Simulation summary

r2SCAN meta-GGA gives a neutral missing Ag atom (next to 4 Ag, 4 Ni and 4 Sn) in orthorhombic Ag3CuNi2Sn2 in Amm2 (32-atom supercell, elemental reference states) (remark: doubtful: it includes the strain energy of another functional's geometry) a formation energy of 0.04 eV.
DFT-LDA gives a neutral O vacancy (site 3 of 8) in NbWTi2O8 in Pm (24-atom cell, from the pure elements) a formation energy of 6.21 eV.
PET-OMat-S (machine-learned potential) gives a neutral Cu interstitial in GeSi5 in P-3m1 (48-atom cell, Ge-rich) a formation energy of 1.59 eV.
DFT-LDA gives a neutral N self-interstitial in rhombohedral zinc silicon nitride (ZnSiN2) in R3m (28-atom supercell, elemental reference states) (remark: doubtful: it includes the strain energy of another functional's geometry) a formation energy of 1.70 eV.
DFT-LDA gives a neutral H interstitial in ZrTe2 in P-3m1 (under -0.75% of biaxial strain in the (0001) plane, 27-atom cell, Zr-rich) (remark: doubtful: it includes the strain energy of another functional's geometry) a formation energy of 0.17 eV.
BLYP gives a neutral Si antisite on the Nb site in trigonal NbSi2C3 in P3m1 (24-atom supercell, elemental reference states) a formation energy of -0.01 eV.
r2SCAN meta-GGA predicts that a neutral Sn vacancy (site 1 of 2) in Ag3Cu3Sn2 in Pmm2 (under -0.75% of biaxial strain in the (100) plane (on the ordered crystal's own axes), 32-atom cell, from the pure elements) (remark: doubtful: it includes the strain energy of another functional's geometry) has a formation energy of 0.48 eV.
PBE+D3 gives a neutral missing Zn atom in trigonal MgZnO2 in P3m1 (36-atom supercell, elemental reference states) (remark: doubtful: it includes the strain energy of another functional's geometry) a formation energy of 6.18 eV.
optB88-vdW predicts that a neutral Hf vacancy in HfSe2 in P-3m1 (under -1.5% of biaxial strain in the (0001) plane, 27-atom cell, Hf-rich) (remark: doubtful: it includes the strain energy of another functional's geometry) has a formation energy of 6.21 eV.
MACE-MPA-0 (machine-learned potential) gives a neutral missing Ir atom in tetragonal Re3Ir in I4/mmm (32-atom supercell, Re-rich conditions) a formation energy of 3.18 eV.
DFT (PBE) predicts that a neutral Te self-interstitial in hexagonal cadmium(II) telluride (36-atom supercell, Cd-rich conditions) (remark: doubtful: it includes the strain energy of another functional's geometry) has a formation energy of 2.68 eV.
DFT (PBEsol) gives a neutral As-on-P antisite (site 2 of 5) in Ga6P5As in P3m1 (36-atom cell, from the pure elements) (remark: doubtful) a formation energy of 0.21 eV.
DFT (PBE) gives a neutral missing Zn atom (site 2 of 3) in monoclinic Mg2Zn3S5 in Cm (30-atom supercell, elemental reference states) (remark: doubtful: it includes the strain energy of another functional's geometry) a formation energy of 4.33 eV.
PET-OMat-S+D3(BJ) (machine-learned potential) predicts that a neutral missing Hg atom in monoclinic HgP4 in P21/c (40-atom supercell, P-rich conditions) (remark: doubtful: it relaxed to a cell whose proportions differ from the given one's by over 8%) has a formation energy of 0.88 eV.
PBE+D3(BJ) predicts that a neutral Ga antisite on the P site in zincblende gallium monophosphide (32-atom supercell, P-rich conditions) (remark: doubtful: it includes the strain energy of another functional's geometry) has a formation energy of 3.61 eV.
DFT (PBE) predicts that a neutral N antisite on the C site in orthorhombic Hf2TiCN2 in Imm2 (30-atom supercell, elemental reference states) has a formation energy of -1.38 eV.
r2SCAN meta-GGA gives a neutral missing Si atom (site 1 of 5) in monoclinic Ti8Si7Ge in P2/m (32-atom supercell, elemental reference states) a formation energy of 2.02 eV.
PET-OMat-S (machine-learned potential) gives a neutral missing Ag atom (site 2 of 3) in trigonal Li3Ag3Cl5Br in P3m1 (36-atom supercell, elemental reference states) a formation energy of 0.05 eV.
MACE-MPA-0+D3(BJ) (machine-learned potential) gives a neutral missing Ba atom in monoclinic barium disulfide (BaS2) in C2/c (24-atom supercell, S-rich conditions) a formation energy of 1.42 eV.
PET-MAD-S 1.6 (machine-learned potential) predicts that a neutral Ga antisite on the As site in trigonal Ga3AlN3As in P3m1 (32-atom supercell, elemental reference states) has a formation energy of 0.03 eV.
MACE-MPA-0 (machine-learned potential) predicts that a neutral missing Al atom in orthorhombic GaAlNP in Pmm2 (32-atom supercell, elemental reference states) has a formation energy of 3.19 eV.
MACE-MPA-0 (machine-learned potential) gives a neutral missing Ru atom in orthorhombic HfRu in Cmmm (Ru-rich chemical potentials, 32 atoms per supercell, biaxial ε_∥ = -2% in (110)) a formation energy of 2.36 eV.
DFT (PBEsol) predicts that a neutral Nb antisite on the Ta site in hexagonal TaNb2N3 in P-62m (36-atom supercell, elemental reference states) has a formation energy of -0.02 eV.
MACE-MPA-0 (machine-learned potential) gives a neutral missing In atom in hexagonal In2GaAlO6 in P-6m2 (30-atom supercell, elemental reference states) a formation energy of 7.70 eV.
WC gives a neutral Te vacancy (site 1 of 2) in Cd4SSeTe2 in Pm (32-atom cell, from the pure elements) (remark: doubtful: it includes the strain energy of another functional's geometry) a formation energy of 1.54 eV.
MACE-MPA-0 (machine-learned potential) gives a neutral Mg antisite on the Ta site in tetragonal MgTaNbO6 in P-421m (36-atom supercell, elemental reference states) a formation energy of 7.48 eV.
PW91 gives neutral O in an interstitial position in galena (lead monosulfide) (32-atom supercell, Pb-rich conditions) a formation energy of -0.41 eV.
DFT (PBEsol) predicts that neutral N in an interstitial position in anatase iridium(IV) oxide in I41/amd (30-atom supercell, O-rich conditions) has a formation energy of 1.79 eV.
DFT (PBEsol) predicts that a neutral missing Al atom in cubic Al3GaP4 in P-43m (32-atom supercell, elemental reference states) has a formation energy of 5.11 eV.
DFT (PBEsol) gives neutral F in an interstitial position in rhombohedral GeSi3 in R3m (28-atom supercell, Ge-rich conditions) a formation energy of -1.59 eV.
DFT (PBE) predicts that a neutral Pb antisite on the Sn site in orthorhombic PbSnSSe in Pmm2 (32-atom supercell, elemental reference states) has a formation energy of -0.34 eV.
PW91 predicts that neutral N in an interstitial position in hexagonal titanium monoaluminide (TiAl) in P-6m2 (36-atom supercell, Ti-rich conditions) (remark: doubtful: it includes the strain energy of another functional's geometry) has a formation energy of -1.81 eV.